Co3Cu [P63/mmc] by SCAN+rVV10 → formation energy 0.0 eV/atom
Fe3NiN4 [P-43m] by PET-OMat-S (machine-learned potential) → formation energy -0.1 eV/atom
Ti3NiRh2 [P4/mmm] by RPA@r2SCAN → formation energy -0.6 eV/atom
ordered Cs0.5Li1.5S [P-4m2] by r2SCAN → formation energy -1.1 eV/atom
CaFeAs2O6 [R3] by LDA (remark: doubtful: it includes the strain energy of another functional's geometry) → formation energy -1.7 eV/atom
TiSn2Te6 [R-3], R3-ordered, unlike-pair fraction 67% by rev-vdW-DF2 (remark: doubtful: it relaxed to a cell whose proportions differ from the given one's by over 8%) → formation energy -0.3 eV/atom
NbWPd8 [P4/m] by WC (remark: doubtful: it includes the strain energy of another functional's geometry) → formation energy -0.3 eV/atom
CsYCl2Br2 [R3m] by PBEsol → formation energy -2.1 eV/atom
Pd4In3Sn3 [P2/c] by HSE06 (remark: doubtful: it includes the strain energy of another functional's geometry) → formation energy -0.5 eV/atom
Pb2FeTaO6 [Pmm2] by PBEsol (remark: not the ground state) → formation energy -1.8 eV/atom
K3AlF6 [Fm-3m], optimized from an Immm cell by SOGGA → formation energy -3.1 eV/atom [experimental value: K3AlF6 (tetragonal, I41/a): formation enthalpy -3326.3 kJ/mol (298 K)]
CuMg2GaTe4 [I-42m] by vdW-DF-cx → formation energy -0.5 eV/atom
GdMnRuSn2 [I-4m2] by PET-OMat-S (machine-learned potential) → formation energy -0.2 eV/atom
Ru2RhAl [P4/mmm] by rSCAN (remark: doubtful: it includes the strain energy of another functional's geometry) → formation energy -0.1 eV/atom
ordered SnTe0.25S1.75 [P3m1] by HSE06+D3(BJ) (remark: doubtful: it includes the strain energy of another functional's geometry) → formation energy -0.5 eV/atom
TiSiC2 [Pmc21] by MS1 (remark: doubtful: it includes the strain energy of another functional's geometry) → formation energy -0.1 eV/atom
cubic double perovskite Sr2FeMoO6 by PBEsol → formation energy -2.4 eV/atom
Pt2Cu3 [I4/mmm] by PBEsol → formation energy -0.1 eV/atom
Sr2SiTeSe3 [P21/m] by r2SCAN → formation energy -1.5 eV/atom
Pt2Ta2SSe7 [P3m1] by r2SCAN+D3(BJ) → formation energy -0.7 eV/atom
Ti2CoAl3 [Cmmm] by SOGGA11 → formation energy -0.4 eV/atom
BaSrMg2Ag2 [Cmmm] by PET-MAD-S 1.6 (machine-learned potential) → formation energy -0.2 eV/atom
Y3O [R-3c] by PBEsol → formation energy -1.5 eV/atom
PtCu6Ge [P-6m2] by SevenNet-l3i5 (machine-learned potential) → formation energy -0.1 eV/atom